| Crystal | Symmetry | Functional | Result |
|---|---|---|---|
| C₁₄H₁₄Cl₂N₄Pb | P2/c | r2SCAN+rVV10 | average net Bader charge per Pb atom 1.32 e; average net Bader charge per C atom 0.24 e; average net Bader charge per N atom -1.08 e; average net Bader charge per H atom 0.08 e; average net Bader charge per Cl atom -0.70 e |
| Ni₂Pt₃Ga₃ | P6₃/mcm | r2SCAN meta-GGA | magnitude of the Ga quadrupole coupling constant 28.6 MHz; highest pure quadrupole resonance frequency of gallium 14.3 MHz |
| CaRuO₄F | C2/m | r2SCAN shifted to the HSE06 gap | computed absorption onset relative to the band gap 0.03 eV; direct absorption edge (α = 10 μm⁻¹) 2.53 eV; direct absorption coefficient at 589 nm 0.49 per μm; ideal PCE at 0.5 μm absorber thickness (direct transitions only) 12.6 % |
| Y₃Ni₂Au | P4/mmm | r2SCAN meta-GGA | free-carrier plasma frequency 5.43 eV; √⟨v_F²⟩ 5.79 ×10⁵ m/s; resistivity–mean free path product (ρλ) 10.1 ×10⁻¹⁶ Ω m²; minimum plasma frequency 4.91 eV; largest intraband plasma frequency 5.67 eV; resistivity–mean free path product along the best axis 9.41 ×10⁻¹⁶ Ω m² |
| ZnNiGeO₄ | P4₁22 | r2SCAN+U | band-gap shift per unit pressure 27.2 meV/GPa; computed volume deformation potential of the band gap a_V -5.26 eV; computed logarithmic volume derivative of the minimum direct bandgap -5.33 eV; d(log moment)/d(log volume) 0.01; bulk modulus under hydrostatic loading 194 GPa |
| Rb₂EuBr₄ | Pbam | r2SCAN+rVV10 | DOS effective mass m_d* of the conduction band 0.26 m0; effective density of states for electrons at T = 300 K 3.4e+18 per cm³; separation between the lowest conduction band and the next one of the same spin 0.42 eV; spin splitting between the conduction band edges 0.18 eV; density-of-states mass m_d* for holes 38 m0; valence-band effective DOS at 300 K 5.9e+21 per cm³ |
| V5Rh6Ge | Immm | r2SCAN meta-GGA | number of 3d electrons per vanadium atom in filled states 3.8; mean energy of the filled vanadium 3d states measured from the Fermi level -2.20 eV; number of 4d electrons per rhodium atom in filled states 8.3; mean energy of the filled rhodium 4d states measured from the Fermi level -3.40 eV; number of 4s electrons per germanium atom in filled states 1.4; mean energy of the filled germanium 4s states measured from the Fermi level -9.99 eV |
| CuAuSi | F4̄3m | r2SCAN meta-GGA | formation energy 0.0 eV/atom |